Q: What does RPBE + transition-state theory with a kT/h prefactor give for a Ga dangling bond back-bonded to three N atoms near the interface of SiO2 on the polar faces of Al0.25Ga0.75N (0.6 Å into the Al0.25Ga0.75N from interface 1, the metal face, (0001), of Al0.25Ga0.75N against SiO2, total charge 0, reaction: among the atoms of Ga• + H2O, a step that breaks Ga-O and O-H and forms Al-O, Ga-H, Ga-O and Ga-O) (remark: one path at one site in one model; a more direct path may be much lower; may include a change elsewhere in the stack; the reactants have a lower arrangement; not checked against measurements)?
A: The log10 of the zero-point-corrected forward rate per second (at 125 °C) is -2.9 and the log10 of the zero-point-corrected forward rate per second (at 400 °C) is 3.8.

Q: What does r²SCAN on r²SCAN+rVV10 geometries give for one CO molecule in amorphous TiSi2O6 (at one cell's bottleneck, in a ring of 3 Ti, 4 Si and 7 O atoms, centred 2.13 Å from the nearest atom of the undisturbed glass, closest contact C to O 2.46 Å) (remark: not checked against measurements; a learned potential made the glass; counted from a lower form of the glass)?
A: The barrier to diffusion (highest point of the easiest path through the glass, relative to the lowest site) is 1.55 eV.